DFT results

At the r²SCAN level, intermetallic CrCoNi2 in No. 119 shows a width of the energy range where the principal components of Re ε differ in sign of 0.00 eV and a mean ε2 over 800–2500 nm (interband only, no Drude term) of 50. According to r²SCAN, intermetallic ScAgAu2 in No. 59 has a width of the energy range where the principal components of Re ε differ in sign of 0.00 eV and a mean ε2 over 800–2500 nm (interband only, no Drude term) of 35. According to r²SCAN, intermetallic ScZrIn6 in No. 123 has a width of the energy range where the principal components of Re ε differ in sign of 0.00 eV and a mean ε2 over 800–2500 nm (interband only, no Drude term) of 31. According to r²SCAN, intermetallic Y2Cu15Al2 in No. 166 has a width of the energy range where the principal components of Re ε differ in sign of 0.00 eV and a mean ε2 over 800–2500 nm (interband only, no Drude term) of 52. According to r²SCAN, strontium platinum indium antimonide (SrPt2InSb) in No. 11 has a width of the energy range where the principal components of Re ε differ in sign of 0.00 eV and a mean ε2 over 800–2500 nm (interband only, no Drude term) of 28. According to r²SCAN, ytterbium iron silicide (YbFe2Si2) in No. 139 has a width of the energy range where the principal components of Re ε differ in sign of 0.00 eV and a mean ε2 over 800–2500 nm (interband only, no Drude term) of 33. At the r²SCAN level, intermetallic Y4Ir3Pd in No. 123 shows a width of the energy range where the principal components of Re ε differ in sign of 0.00 eV and a mean ε2 over 800–2500 nm (interband only, no Drude term) of 42. At the r²SCAN level, Ca2MgAu2 in C2/m shows a width of the energy range where the principal components of Re ε differ in sign of 0.00 eV and a mean ε2 over 800–2500 nm (interband only, no Drude term) of 38. According to r²SCAN, calcium palladium aluminum germanide (Ca2Pd4AlGe3) in No. 115 has a width of the energy range where the principal components of Re ε differ in sign of 0.00 eV and a mean ε2 over 800–2500 nm (interband only, no Drude term) of 39. According to r²SCAN, intermetallic BaMg9Ag3 in No. 12 has a width of the energy range where the principal components of Re ε differ in sign of 0.00 eV and a mean ε2 over 800–2500 nm (interband only, no Drude term) of 51. At the r²SCAN level, C1 La5 O4 in No. 71 shows a width of the energy range where the principal components of Re ε differ in sign of 0.00 eV and a mean ε2 over 800–2500 nm (interband only, no Drude term) of 8.5. At the r²SCAN level, BaZrPt in P4/nmm shows a width of the energy range where the principal components of Re ε differ in sign of 0.00 eV and a mean ε2 over 800–2500 nm (interband only, no Drude term) of 17. According to r²SCAN, intermetallic Sr2MgIn4Ga3 in No. 115 has a width of the energy range where the principal components of Re ε differ in sign of 0.00 eV and a mean ε2 over 800–2500 nm (interband only, no Drude term) of 27. According to r²SCAN, intermetallic AcMg4In2 in No. 166 has a width of the energy range where the principal components of Re ε differ in sign of 0.00 eV and a mean ε2 over 800–2500 nm (interband only, no Drude term) of 30. At the r²SCAN level, intermetallic La2Ga6Sn in No. 164 shows a width of the energy range where the principal components of Re ε differ in sign of 0.00 eV and a mean ε2 over 800–2500 nm (interband only, no Drude term) of 57. According to r²SCAN, intermetallic La2Mg3Ni2In in No. 8 has a width of the energy range where the principal components of Re ε differ in sign of 0.00 eV and a mean ε2 over 800–2500 nm (interband only, no Drude term) of 33. At the r²SCAN level, YAuGa in Imm2 shows a width of the energy range where the principal components of Re ε differ in sign of 0.00 eV and a mean ε2 over 800–2500 nm (interband only, no Drude term) of 29. At the r²SCAN level, intermetallic Pd2AuBi2 in No. 71 shows a width of the energy range where the principal components of Re ε differ in sign of 0.00 eV and a mean ε2 over 800–2500 nm (interband only, no Drude term) of 44. At the r2SCAN+rVV10 level, RhGeTe4 in C2/m shows a width of the energy range where the principal components of Re ε differ in sign of 0.00 eV and a mean ε2 over 800–2500 nm (interband only, no Drude term) of 38. According to r²SCAN, Y2CuZn3 in Pmm2 has a width of the energy range where the principal components of Re ε differ in sign of 0.00 eV and a mean ε2 over 800–2500 nm (interband only, no Drude term) of 34. At the r²SCAN level, intermetallic Ca3Ga9Al2 in No. 71 shows a width of the energy range where the principal components of Re ε differ in sign of 0.00 eV and a mean ε2 over 800–2500 nm (interband only, no Drude term) of 37. At the r2SCAN+rVV10 level, nickel tin selenide (Ni2SnSe3) in No. 166 shows a width of the energy range where the principal components of Re ε differ in sign of 0.00 eV and a mean ε2 over 800–2500 nm (interband only, no Drude term) of 29. At the r²SCAN level, Ba2Pt4AuSn3 in P-4m2 shows a width of the energy range where the principal components of Re ε differ in sign of 0.00 eV and a mean ε2 over 800–2500 nm (interband only, no Drude term) of 31. At the r²SCAN level, intermetallic Sr2NiPtIn4 in No. 38 shows a width of the energy range where the principal components of Re ε differ in sign of 0.00 eV and a mean ε2 over 800–2500 nm (interband only, no Drude term) of 31. According to r²SCAN, In6Ga5Sn in C2/m has a width of the energy range where the principal components of Re ε differ in sign of 0.00 eV and a mean ε2 over 800–2500 nm (interband only, no Drude term) of 68. According to r²SCAN, intermetallic Cu2InGa2 in No. 194 has a width of the energy range where the principal components of Re ε differ in sign of 0.00 eV and a mean ε2 over 800–2500 nm (interband only, no Drude term) of 46. At the r²SCAN level, intermetallic LaAu2Zn in No. 63 shows a width of the energy range where the principal components of Re ε differ in sign of 0.00 eV and a mean ε2 over 800–2500 nm (interband only, no Drude term) of 45. According to r²SCAN, intermetallic Y2NiGa7 in No. 99 has a width of the energy range where the principal components of Re ε differ in sign of 0.00 eV and a mean ε2 over 800–2500 nm (interband only, no Drude term) of 50. At the r²SCAN level, scandium rhodium telluride (Sc6RhTe2) in No. 189 shows a width of the energy range where the principal components of Re ε differ in sign of 0.00 eV and a mean ε2 over 800–2500 nm (interband only, no Drude term) of 33. At the r²SCAN level, Ca3Au2Zn3 in Cmcm shows a width of the energy range where the principal components of Re ε differ in sign of 0.00 eV and a mean ε2 over 800–2500 nm (interband only, no Drude term) of 47. According to r²SCAN, CaAu2ZnGa2 in P-3m1 has a width of the energy range where the principal components of Re ε differ in sign of 0.40 eV and a mean ε2 over 800–2500 nm (interband only, no Drude term) of 23. According to r²SCAN, intermetallic Y5MgGa4 in No. 123 has a width of the energy range where the principal components of Re ε differ in sign of 0.00 eV and a mean ε2 over 800–2500 nm (interband only, no Drude term) of 31.